Simulation summary

When SrPd5 in P6/mmm is calculated with PBE (remark: doubtful), the density of states at the Fermi level is 0.896 states/eV per atom. When Al5BN6 in P3m1 (at 2.5 GPa) is calculated with MACE-MPA-0 (machine-learned potential), the volume per atom is 10 Å3/atom. We ran PBEsol on Hf4Pt3NiGe4 in R3m (on the lattice of Ti4Pt3NiGe4) and found that its directionally averaged hole effective mass (harmonic mean) is 0.715 mₑ. We ran MACE-MPA-0 (machine-learned potential) on KLaZr2O6 in Pmm2 (at 2 GPa) and found that its volume per atom is 15 Å3/atom.